Calculated properties

a-InZnO (In:Zn = 2:1), H atom (neighbours In at 1.88 Å (which has 5 O), In at 2.11 Å (5 O); nearest O at 2.73 and 2.87 Å) at an O vacancy holding one H (charge +1; as H on metal; the missing O was bonded to 3 In and 1 Zn; nearest metals In at 2.1 Å, In at 2.2 Å, In at 2.5 Å, Zn at 2.7 Å and In at 3.6 Å); DFT-r2SCAN (remark: such values missed their lab check, which had only other elements; a learned potential made the glass; includes a lasting rearrangement of the glass); C_Q(²H): 0.048 MHz; EFG tensor asymmetry: 0.05
amorphous oxide with a metal composition of In:Ga:Zn = 1:3:2, H atom (of a hydroxyl; nearest O at 0.997 and 1.67 Å; its O has Ga at 1.91 Å (which has 4 O), Ga at 1.94 Å (5 O)) at interstitial H (charge +1; as a hydroxyl; nearest metals Ga at 2.4 Å, Ga at 2.5 Å, Ga at 2.5 Å, Zn at 2.6 Å and In at 3.1 Å); DFT-r2SCAN (remark: such values missed their lab check, which had only other elements; a learned potential made the glass); C_Q(²H): 0.197 MHz; EFG tensor asymmetry: 0.07
amorphous oxide with a metal composition of In:Ga:Zn = 3:2:1, H atom (neighbours Ga at 1.65 Å (which has 3 O), Zn at 1.75 Å (3 O); nearest O at 2.54 and 2.62 Å) at an O vacancy holding two H (charge 0; as two H on metals; the missing O was bonded to 2 In, 1 Ga and 1 Zn; nearest metals Zn at 1.7 Å, Ga at 2.0 Å, In at 2.8 Å, In at 2.8 Å and In at 3.2 Å); LAK on r2SCAN geometries (remark: such values missed their lab check, which had only other elements; a learned potential made the glass; includes a lasting rearrangement of the glass); C_Q(²H): 0.089 MHz; EFG tensor asymmetry: 0.08
a-InGaO (In:Ga = 3:1), H atom (neighbours In at 1.97 Å (which has 4 O), In at 2.01 Å (5 O), In at 2.40 Å (5 O); nearest O at 2.60 and 2.66 Å) at an O vacancy holding one H (charge -1; as H on metal; the missing O was bonded to 4 In; nearest metals In at 2.0 Å, In at 2.3 Å, In at 2.3 Å, In at 2.3 Å and In at 3.6 Å); LAK on r2SCAN geometries (remark: such values missed their lab check, which had only other elements; a learned potential made the glass; it may ionize in a larger cell; metals trap two of the electrons, and in HSE06 such forms are almost never as stable as charge +1); C_Q(²H): 0.027 MHz; EFG tensor asymmetry: 0.59
a-InGaO (In:Ga = 1:5), H atom (of a hydroxyl; nearest O at 0.983 and 1.76 Å; its O has Ga at 1.83 Å (which has 4 O)) at interstitial H (charge -1; as a hydroxyl; nearest metals Ga at 2.3 Å, Ga at 2.5 Å, Ga at 2.6 Å, Ga at 2.7 Å and Ga at 2.7 Å); HSE06 on r2SCAN geometries (remark: such values missed their lab check, which had only other elements; a learned potential made the glass; metals trap two of the electrons, and in HSE06 such forms are almost never as stable as charge +1; includes a lasting rearrangement of the glass); C_Q(²H): 0.231 MHz; EFG tensor asymmetry: 0.05
a-InZnO (In:Zn = 1:5), H atom (neighbours Zn at 1.85 Å (which has 4 O), In at 1.87 Å (4 O), In at 2.45 Å (3 O); nearest O at 2.57 and 2.58 Å) at an O vacancy holding one H (charge -1; as H on metal; the missing O was bonded to 2 In and 1 Zn; nearest metals In at 1.7 Å, Zn at 1.8 Å, In at 2.6 Å, Zn at 2.8 Å and In at 3.0 Å); LAK on r2SCAN geometries (remark: such values missed their lab check, which had only other elements; a learned potential made the glass; it may ionize in a larger cell; metals trap two of the electrons, and in HSE06 such forms are almost never as stable as charge +1); C_Q(²H): 0.048 MHz; EFG tensor asymmetry: 0.30